Simulation summary

With DFT (r2SCAN), we obtain for Ga4SbSe3 (No. 139) a mean density of states in a window of roughly ±0.2 eV centred on EF of 0.327 states/eV per atom, a modulus of rigidity (Hill average) of 31.49 GPa, a VRH Young's modulus of 81.65 GPa, a stiffness matrix element C11 of 109.5 GPa, a stiffness matrix element C12 of 42.05 GPa and a stiffness matrix element C13 of 45.29 GPa.